| formula | space group | system | method | ionization potential [eV] | measured |
|---|---|---|---|---|---|
| BiSbTe3 | C2/m | 2D sheet, 2-layer slab | PBE+D3(BJ) | 4.8 | - |
| InAlS3 | R3c | (11-20) surface, 6.4 Å film | LDA | 6.2 | - |
| titanium dioxide | - | (101)-oriented slab, around 10 Å in thickness | PBEsol | 6.7 | - |
| low cristobalite (silica) | - | (100) face, 10.1 Å thick film | r2SCAN+D3(BJ) | 7.1 | SiO2 (amorphous): ionisation energy = 9.4 eV |
| ZrGeO4 | Cmmm | (010) surface, 16.9 Å film | r²SCAN | 7.4 | - |
| CsRb3IrCuC4 | P3m1 | (11-20) surface, 5.5 Å film | PBEsol | 1.2 | - |
| Hf3TeSe2S3 | - | 2D sheet | PBEsol | 5.5 | - |
| HfSnS4 | Imma | (110) face, 10.3 Å thick film | optB88-vdW | 6.4 | - |